PBEsol on HSE06 geometries predicts that gold incorporated on the gallium sublattice in cubic gallium phosphide (net charge +1, spin state S = 3/2, defect symmetry ~Td) (remark: the ground state is unsure; a mean over unlike nuclei or directions; not a gapped ground state in this method) has a net spin on all the Au atoms of 0.42 electrons, a net spin on all the Ga atoms of 0.39 electrons and a net spin on all the P atoms of 2.19 electrons.